Simulation summary

ordered Cs0.6Rb0.4Cl in P4/mmm
functional: PET-MAD-S 1.6 (machine-learned potential)
bulk modulus: 18 GPa